Computed values

At the HSE06 level, CuS₃ScSr in Cmcm shows a lattice thermal conductivity along the most conductive direction at 300 K from the Boltzmann transport equation with HSE06 of 3.86 W/(m K).
According to HSE06, CdCu₂Se₃SiTe in Cm has a lattice thermal conductivity along the most conductive direction at 300 K from the Boltzmann transport equation with HSE06 of 3.23 W/(m K).
At the HSE06 level, chalcopyrite AlAs₂Ga (temperature: 300, grain: 20) shows a lattice thermal conductivity along the most conductive direction at 300 K from the Boltzmann transport equation with HSE06 of 40.88 W/(m K), a mean phonon thermal conductivity κ_ph at 300 K for isotopically pure material (Boltzmann transport, HSE06) of 40.82 W/(m K), a 4ph share of the total scattering rate of heat-carrying phonons at 300 K (HSE06 phonon BTE) of 8.6 %, a phonon MFP at 50% of cumulative κ_L at 300 K from the HSE06 Boltzmann transport equation of 465.8 nm, a κ_ph(300 K) along a from HSE06 Boltzmann transport calculations of 40.88 W/(m K) and a κ_L along b at 300 K (BTE, HSE06) of 40.88 W/(m K). Measurements on Al0.5Ga0.5As (alloy, F-43m) find a thermal conductivity of 11 W/(m K) (alloy).
At the HSE06 level, Ba2HfO4 in I4/mmm shows a lattice thermal conductivity along the most conductive direction at 300 K from the Boltzmann transport equation with HSE06 of 4.13 W/(m K) and a HSE06 isotope effect P = κ_pure/κ_nat − 1 on the lattice thermal conductivity at 300 K of 0.17 %.
According to HSE06, CuGaHg₂S₄ in I-4 has a lattice thermal conductivity along the most conductive direction at 300 K from the Boltzmann transport equation with HSE06 of 1.47 W/(m K).
At the HSE06 level, SrIn2O4 in Pnma shows a lattice thermal conductivity along the most conductive direction at 300 K from the Boltzmann transport equation with HSE06 of 9.56 W/(m K).
At the HSE06 level, alpha-Al₄C₄Si shows a lattice thermal conductivity along the most conductive direction at 300 K from the Boltzmann transport equation with HSE06 of 34.97 W/(m K).
According to HSE06, LiZr2N3 in Cmcm has a lattice thermal conductivity along the most conductive direction at 300 K from the Boltzmann transport equation with HSE06 of 20.99 W/(m K).
According to HSE06, CuGaS₄Zn₂ in I-42m has a lattice thermal conductivity along the most conductive direction at 300 K from the Boltzmann transport equation with HSE06 of 15.50 W/(m K).
At the HSE06 level, MgO₆Ta₂ in Pbcn shows a lattice thermal conductivity along the most conductive direction at 300 K from the Boltzmann transport equation with HSE06 of 5.74 W/(m K).
According to HSE06, PdVO3 in P-1 (temperature: 300) (remark: without scattering by spins, k-mesh untested) has a lattice thermal conductivity along the most conductive direction at 300 K from the Boltzmann transport equation with HSE06 of 11.23 W/(m K), a mean phonon thermal conductivity κ_ph at 300 K for isotopically pure material (Boltzmann transport, HSE06) of 9.01 W/(m K), a κ_ph(300 K) along a from HSE06 Boltzmann transport calculations of 9.41 W/(m K), a κ_L along b at 300 K (BTE, HSE06) of 5.88 W/(m K) and a c-axis lattice thermal conductivity at 300 K from the Boltzmann transport equation with HSE06 of 8.41 W/(m K).
According to HSE06, Cd₄HgTe₅ in I-4 (temperature: 300) has a lattice thermal conductivity along the most conductive direction at 300 K from the Boltzmann transport equation with HSE06 of 2.47 W/(m K), a mean phonon thermal conductivity κ_ph at 300 K for isotopically pure material (Boltzmann transport, HSE06) of 2.46 W/(m K), a 4ph share of the total scattering rate of heat-carrying phonons at 300 K (HSE06 phonon BTE) of 22.3 %, a phonon MFP at 50% of cumulative κ_L at 300 K from the HSE06 Boltzmann transport equation of 156.5 nm, a κ_ph(300 K) along a from HSE06 Boltzmann transport calculations of 2.47 W/(m K) and a κ_L along b at 300 K (BTE, HSE06) of 2.47 W/(m K).
According to HSE06, O₄Sn₂Ti in P4₂/mbc (temperature: 300) has a lattice thermal conductivity along the most conductive direction at 300 K from the Boltzmann transport equation with HSE06 of 4.55 W/(m K), a mean phonon thermal conductivity κ_ph at 300 K for isotopically pure material (Boltzmann transport, HSE06) of 2.49 W/(m K), a 4ph share of the total scattering rate of heat-carrying phonons at 300 K (HSE06 phonon BTE) of 16.0 %, a phonon MFP at 50% of cumulative κ_L at 300 K from the HSE06 Boltzmann transport equation of 11.0 nm, a κ_ph(300 K) along a from HSE06 Boltzmann transport calculations of 1.42 W/(m K) and a κ_L along b at 300 K (BTE, HSE06) of 1.42 W/(m K).
According to HSE06, CdTe in P6₃mc has a lattice thermal conductivity along the most conductive direction at 300 K from the Boltzmann transport equation with HSE06 of 5.21 W/(m K).
According to HSE06, GaO₃Si in P-31m (temperature: 300) has a lattice thermal conductivity along the most conductive direction at 300 K from the Boltzmann transport equation with HSE06 of 28.23 W/(m K), a mean phonon thermal conductivity κ_ph at 300 K for isotopically pure material (Boltzmann transport, HSE06) of 28.08 W/(m K), a 4ph share of the total scattering rate of heat-carrying phonons at 300 K (HSE06 phonon BTE) of 3.3 %, a phonon MFP at 50% of cumulative κ_L at 300 K from the HSE06 Boltzmann transport equation of 285.6 nm, a κ_ph(300 K) along a from HSE06 Boltzmann transport calculations of 27.60 W/(m K) and a κ_L along b at 300 K (BTE, HSE06) of 27.60 W/(m K).
At the HSE06 level, B₆MnO₁₈Sr₆Y in P-1 (temperature: 300) (remark: without scattering by spins) shows a lattice thermal conductivity along the most conductive direction at 300 K from the Boltzmann transport equation with HSE06 of 1.72 W/(m K), a mean phonon thermal conductivity κ_ph at 300 K for isotopically pure material (Boltzmann transport, HSE06) of 1.57 W/(m K), a κ_ph(300 K) along a from HSE06 Boltzmann transport calculations of 1.55 W/(m K), a κ_L along b at 300 K (BTE, HSE06) of 1.55 W/(m K) and a c-axis lattice thermal conductivity at 300 K from the Boltzmann transport equation with HSE06 of 1.46 W/(m K).
According to HSE06, ceria (CeO₂) in Fm-3m (temperature: 300) has a lattice thermal conductivity along the most conductive direction at 300 K from the Boltzmann transport equation with HSE06 of 13.39 W/(m K), a mean phonon thermal conductivity κ_ph at 300 K for isotopically pure material (Boltzmann transport, HSE06) of 13.40 W/(m K), a 4ph share of the total scattering rate of heat-carrying phonons at 300 K (HSE06 phonon BTE) of 5.1 %, a phonon MFP at 50% of cumulative κ_L at 300 K from the HSE06 Boltzmann transport equation of 7.3 nm, a κ_ph(300 K) along a from HSE06 Boltzmann transport calculations of 13.39 W/(m K) and a κ_L along b at 300 K (BTE, HSE06) of 13.39 W/(m K). Experimentally, CeO2 (Fm-3m) has a thermal conductivity of 12 W/(m K) (300 K, technical insulator ceramic, not fully dense).
At the HSE06 level, gamma-N₄Si₃ shows a lattice thermal conductivity along the most conductive direction at 300 K from the Boltzmann transport equation with HSE06 of 135.34 W/(m K).
At the HSE06 level, wurtzite-kesterite Ag₂S₄SiZn (temperature: 300) shows a lattice thermal conductivity along the most conductive direction at 300 K from the Boltzmann transport equation with HSE06 of 0.86 W/(m K), a mean phonon thermal conductivity κ_ph at 300 K for isotopically pure material (Boltzmann transport, HSE06) of 0.83 W/(m K), a 4ph share of the total scattering rate of heat-carrying phonons at 300 K (HSE06 phonon BTE) of 24.1 %, a phonon MFP at 50% of cumulative κ_L at 300 K from the HSE06 Boltzmann transport equation of 46.3 nm, a κ_ph(300 K) along a from HSE06 Boltzmann transport calculations of 0.85 W/(m K) and a κ_L along b at 300 K (BTE, HSE06) of 0.79 W/(m K).
At the HSE06 level, AlInNa₂Te₄ in I-4 shows a lattice thermal conductivity along the most conductive direction at 300 K from the Boltzmann transport equation with HSE06 of 0.97 W/(m K).
At the HSE06 level, sulvanite-type Cu3TaS4 in P-43m shows a lattice thermal conductivity along the most conductive direction at 300 K from the Boltzmann transport equation with HSE06 of 4.75 W/(m K).
At the HSE06 level, In2Si2O7 in C2/m shows a lattice thermal conductivity along the most conductive direction at 300 K from the Boltzmann transport equation with HSE06 of 10.71 W/(m K).
At the HSE06 level, Cu₂HgSSiTe₃ in Cm (temperature: 300) shows a lattice thermal conductivity along the most conductive direction at 300 K from the Boltzmann transport equation with HSE06 of 1.10 W/(m K), a mean phonon thermal conductivity κ_ph at 300 K for isotopically pure material (Boltzmann transport, HSE06) of 0.96 W/(m K), a 4ph share of the total scattering rate of heat-carrying phonons at 300 K (HSE06 phonon BTE) of 26.4 %, a phonon MFP at 50% of cumulative κ_L at 300 K from the HSE06 Boltzmann transport equation of 16.6 nm, a κ_ph(300 K) along a from HSE06 Boltzmann transport calculations of 0.89 W/(m K) and a κ_L along b at 300 K (BTE, HSE06) of 1.10 W/(m K).
At the HSE06 level, CdNa₂O₈Sn₃ in R-3m shows a lattice thermal conductivity along the most conductive direction at 300 K from the Boltzmann transport equation with HSE06 of 12.05 W/(m K).
According to HSE06, Ca₂O₈V₃ in C2/m (temperature: 300) (remark: without scattering by spins, k-mesh untested) has a lattice thermal conductivity along the most conductive direction at 300 K from the Boltzmann transport equation with HSE06 of 5.71 W/(m K), a mean phonon thermal conductivity κ_ph at 300 K for isotopically pure material (Boltzmann transport, HSE06) of 5.13 W/(m K), a κ_ph(300 K) along a from HSE06 Boltzmann transport calculations of 4.98 W/(m K), a κ_L along b at 300 K (BTE, HSE06) of 4.72 W/(m K) and a c-axis lattice thermal conductivity at 300 K from the Boltzmann transport equation with HSE06 of 5.69 W/(m K).
At the HSE06 level, AsSSc in Pnma (temperature: 300) (remark: without scattering by electrons, k-mesh untested) shows a lattice thermal conductivity along the most conductive direction at 300 K from the Boltzmann transport equation with HSE06 of 12.15 W/(m K), a mean phonon thermal conductivity κ_ph at 300 K for isotopically pure material (Boltzmann transport, HSE06) of 8.98 W/(m K), a κ_ph(300 K) along a from HSE06 Boltzmann transport calculations of 3.69 W/(m K), a κ_L along b at 300 K (BTE, HSE06) of 12.15 W/(m K) and a c-axis lattice thermal conductivity at 300 K from the Boltzmann transport equation with HSE06 of 11.00 W/(m K).
According to HSE06, Cu₂HgSe₂SiTe₂ in Fmm2 (temperature: 300) has a lattice thermal conductivity along the most conductive direction at 300 K from the Boltzmann transport equation with HSE06 of 0.98 W/(m K), a mean phonon thermal conductivity κ_ph at 300 K for isotopically pure material (Boltzmann transport, HSE06) of 0.91 W/(m K), a 4ph share of the total scattering rate of heat-carrying phonons at 300 K (HSE06 phonon BTE) of 30.7 %, a phonon MFP at 50% of cumulative κ_L at 300 K from the HSE06 Boltzmann transport equation of 12.0 nm, a κ_ph(300 K) along a from HSE06 Boltzmann transport calculations of 0.98 W/(m K) and a κ_L along b at 300 K (BTE, HSE06) of 0.98 W/(m K).
According to HSE06, AsNaO₆Te in P-31c (temperature: 300) has a lattice thermal conductivity along the most conductive direction at 300 K from the Boltzmann transport equation with HSE06 of 19.65 W/(m K), a mean phonon thermal conductivity κ_ph at 300 K for isotopically pure material (Boltzmann transport, HSE06) of 13.74 W/(m K), a 4ph share of the total scattering rate of heat-carrying phonons at 300 K (HSE06 phonon BTE) of 13.4 %, a phonon MFP at 50% of cumulative κ_L at 300 K from the HSE06 Boltzmann transport equation of 57.9 nm, a κ_ph(300 K) along a from HSE06 Boltzmann transport calculations of 19.65 W/(m K) and a κ_L along b at 300 K (BTE, HSE06) of 19.65 W/(m K).
According to HSE06, FeIrO₄ in I4₁md (temperature: 300) (remark: without scattering by spins) has a lattice thermal conductivity along the most conductive direction at 300 K from the Boltzmann transport equation with HSE06 of 17.95 W/(m K), a mean phonon thermal conductivity κ_ph at 300 K for isotopically pure material (Boltzmann transport, HSE06) of 17.58 W/(m K), a κ_ph(300 K) along a from HSE06 Boltzmann transport calculations of 17.30 W/(m K), a κ_L along b at 300 K (BTE, HSE06) of 17.30 W/(m K) and a c-axis lattice thermal conductivity at 300 K from the Boltzmann transport equation with HSE06 of 17.95 W/(m K).
According to HSE06, In₃N₂Sc₇ in I4/mmm (temperature: 300) (remark: without scattering by electrons; metallic, and in good metals electrons carry most of the heat; the lattice part leaves out scattering by electrons, so may be too high) has a lattice thermal conductivity along the most conductive direction at 300 K from the Boltzmann transport equation with HSE06 of 12.32 W/(m K), a mean phonon thermal conductivity κ_ph at 300 K for isotopically pure material (Boltzmann transport, HSE06) of 9.22 W/(m K), a κ_ph(300 K) along a from HSE06 Boltzmann transport calculations of 12.32 W/(m K), a κ_L along b at 300 K (BTE, HSE06) of 12.32 W/(m K) and a c-axis lattice thermal conductivity at 300 K from the Boltzmann transport equation with HSE06 of 2.97 W/(m K).
According to HSE06, CsF₆MgV in Imma (temperature: 300) (remark: without scattering by spins) has a lattice thermal conductivity along the most conductive direction at 300 K from the Boltzmann transport equation with HSE06 of 1.77 W/(m K), a mean phonon thermal conductivity κ_ph at 300 K for isotopically pure material (Boltzmann transport, HSE06) of 1.62 W/(m K), a κ_ph(300 K) along a from HSE06 Boltzmann transport calculations of 1.77 W/(m K), a κ_L along b at 300 K (BTE, HSE06) of 1.59 W/(m K) and a c-axis lattice thermal conductivity at 300 K from the Boltzmann transport equation with HSE06 of 1.47 W/(m K).
According to HSE06, S₃Sc₂ in Fddd has a lattice thermal conductivity along the most conductive direction at 300 K from the Boltzmann transport equation with HSE06 of 5.35 W/(m K).